Simulation summary

compound, case, method, remark, electron barrier height for polarization directed away from the interface [eV], electron Schottky barrier height with polarization pointing toward the interface [eV], hole Schottky barrier height with polarization pointing away from the interface [eV], EF − EV at the interface that the polarisation points towards [eV]
short-circuited TiN(111)/Pca2_1-Hf0.5Zr0.5O2(001)/TiN(111) heterostructure with each electrode terminated by its N plane, "8 cation planes thick, ordered alloy, rock-salt TiN strained to fit the film, abrupt single-domain model, polarization counted from cubic fluorite, with 1 O removed for each outermost cation at its top interface, polarized toward the top interface", PBEsol on r²SCAN+rVV10 geometries, the same calculation in HSE06 missed its lab check; an electrode reconstructed, 1.28, 0.50, 2.71, 3.50